DFT results

We ran DFT-r2SCAN on high-temperature clinoenstatite (magnesium metasilicate) (space group C2/c, monoclinic) and found that its square root of the a-axis mean-square displacement of Mg at 298 K is 0.079 Å, its square root of the b-axis mean-square displacement of Mg at 298 K is 0.076 Å, its rms vibrational amplitude of magnesium in the c direction at 298 K is 0.069 Å, its square root of the a-axis mean-square displacement of Si at 298 K is 0.060 Å, its square root of the b-axis mean-square displacement of Si at 298 K is 0.066 Å and its rms vibrational amplitude of silicon in the c direction at 298 K is 0.060 Å.
We ran HSE06 + spin-orbit coupling on BaIrIn4 (space group Pmma, orthorhombic) and found that its intrinsic electrical conductivity divided by the relaxation time at 300 K is 220 ×10¹⁸ per Ω m s, its intrinsic electrical conductivity divided by the relaxation time at 600 K is 220 ×10¹⁸ per Ω m s and its intrinsic electrical conductivity divided by the relaxation time at 900 K is 220 ×10¹⁸ per Ω m s.